First-principles data

compound & system & theory & remark & ε(-1/-2) − E$_{VBM}$, a-InGaZnO$_4$ [eV] \\
\hline
oxygen vacancy near the a-SiO$_2$/a-InGaZnO$_4$ interface (model 2) & 0.5 Å into the amorphous InGaZnO4 from interface 1 & DFT-r2SCAN & one site in one model; one charge is only metastable; the glass itself may hold the carrier; includes a wider rearrangement of the stack; the carrier is trapped on other atoms nearby; the same calculation in HSE06 missed its lab check & 1.78 \\